Simulation summary

[r2SCAN] Co4Si5 in P21/m, Au substituting for Co (AuCo) (site 1 of 4), 1 of 16 replaced: lattice constant a = 5.515 Å, cell parameter along the b axis = 3.462 Å, lattice parameter c = 11.61 Å, average distance from the dopant site to its 6 nearest neighbors = 2.481 Å, volume change per atom = 2.275 %